Calculated properties

| Crystal | Space group | Functional | Remark | E_f [eV/atom] |
|---|---|---|---|---|
| monoclinic Rb3Sc3TeSe5 | Cm | r2SCAN | - | -1.8 |
| cubic RbKS | F-43m | r2SCAN | - | -1.2 |
| monoclinic Na2Hg2TeSe | C2/m | r2SCAN | - | -0.6 |
| orthorhombic RbKSe | Pnma | PBEsol | - | -1.1 |
| hexagonal Hf4AuGeN2 | P-6m2 | WC | doubtful: it includes the strain energy of another functional's geometry | -1.2 |
| tetragonal MgCd2HgSe4 | I-42m | PBEsol | - | -0.6 |
| orthorhombic ordered CdS0.25Te0.75 | Pmm2 | PET-MAD-S 1.6 (machine-learned potential) | - | -0.6 |
| tetragonal BaRh2Sb2 | I4/mmm | r2SCAN | - | -0.8 |
| HfTa2N | P4/nmm | PBEsol | - | -0.9 |
| KHBr2 | R-3m | PET-OMat-S (machine-learned potential) | - | -1.1 |
| tetragonal HfV2N | P4/nmm | PBEsol | - | -0.9 |
| orthorhombic Ta6Cr2MoCo3 | Immm | AM05 | doubtful: it includes the strain energy of another functional's geometry | -0.1 |